Calculated properties

ReF₆ + Al(CH₃)₂Cl → ReClF₅ + Al(CH₃)₂F (gas-phase ligand exchange)
functional: ωB97X-D3(BJ)
interatomic distance R(Re-Cl) of the newly created bond in the first product: 2.24 Å
Re–Cl Mayer bond order in the first product (new bond): 1.22
Hirshfeld stockholder charge on the first product's rhenium atom: 0.84 e
Al-F distance (new bond, second product): 1.67 Å
Mayer bond order of the new Al-F bond in the second product: 1.06
Hirshfeld partial charge q(Al) in the second product: 0.65 e